{"formula": "amorphous SiO2 with 4.1 OH per nm²", "case": "reaction acetone → C3H6O* (in which the surface's O-Si bond parts), 1.45 nm² cell, gas at 10 Pa", "xc": "transition-state theory on ωB97M-V//r2SCAN+rVV10", "remark": "r2SCAN+rVV10 missed its lab check on sticking probabilities; one patch of a glass that a learned potential made; the slab has a lower form; with estimated vibrations", "activation energy of the reaction from the adsorbed state, from the local Arrhenius slope at 250 °C [eV]": 2.05, "log10(k/s⁻¹) from the adsorbed state at 250 °C": -8.5, "log10 k_r (reverse reaction, k_r in s⁻¹) at 250 °C": -8.3, "log10 of the reactive sticking coefficient at 250 °C": -16.0}
{"formula": "amorphous Al2O3 surface with an OH density of 7.2 nm⁻²", "case": "reaction O-[C3H9Si]* + Mo(NMe2)4 → O-Mo(NMe2)3* + [C3H9Si]NMe2 (Mo(NMe2)4 = tetrakis(dimethylamido)molybdenum) at a full inhibitor layer of (dimethylamino)trimethylsilane (bound by SiMe3(NMe2) + H* → SiC3H9* + C2H7N; 2.7 per nm²), 1.11 nm² cell, gas at 10 Pa", "xc": "transition-state theory on HSE06-D3(BJ)//r2SCAN+rVV10", "remark": "not checked against measurements; one patch of a glass that a learned potential made; the slab has a lower form; with estimated vibrations", "activation energy of the reaction from the adsorbed state, from the local Arrhenius slope at 250 °C [eV]": 2.50, "log10(k/s⁻¹) from the adsorbed state at 250 °C": -14.7, "log10 k_r (reverse reaction, k_r in s⁻¹) at 250 °C": 9.7, "log10 of the reactive sticking coefficient at 250 °C": -27.2}
{"formula": "clean TiN(100)", "case": "reaction RuCp2 → C10H9Ru* + H* (by C-H scission, with the H going to the surface's N; RuCp2 = bis(cyclopentadienyl)ruthenium) at a full inhibitor layer of acetic acid (bound by AcOH → C2H3O2* + ½ H2; 5.6 per nm²), 1.78 nm² cell, gas at 10 Pa", "xc": "transition-state theory on rev-vdW-DF2//r2SCAN+rVV10", "remark": "not checked against measurements; a higher saddle may lie on the way; with estimated vibrations", "activation energy of the reaction from the adsorbed state, from the local Arrhenius slope at 250 °C [eV]": 3.43, "log10(k/s⁻¹) from the adsorbed state at 250 °C": -20.3, "log10(forward TOF / s⁻¹) at 250 °C, without the back reaction": -29.6}
{"formula": "amorphous HfO2 surface with an OH density of 6.7 nm⁻²", "case": "reaction O-H* + Hf(MeCp)2Me(OMe) → O-Hf(MeCp)2Me* + MeOH (Hf(MeCp)2Me(OMe) = methoxo(methyl)bis(methylcyclopentadienyl)hafnium) at a full inhibitor layer of acetic acid (bound by AcOH + OH* → C2H3O2* + H2O; 6.7 per nm²), less one molecule per cell,, 1.19 nm² cell, gas at 10 Pa", "xc": "transition-state theory on optB88-vdW//r2SCAN+rVV10", "remark": "not checked against measurements; a surface atom is drawn up, over an unknown barrier; an unconfirmed saddle; one patch of a glass that a learned potential made; with estimated vibrations", "activation energy of the reaction from the adsorbed state, from the local Arrhenius slope at 250 °C [eV]": 1.41, "log10(k/s⁻¹) from the adsorbed state at 250 °C": -2.8, "log10 k_r (reverse reaction, k_r in s⁻¹) at 250 °C": 7.1, "log10 of the reactive sticking coefficient at 250 °C": -12.7}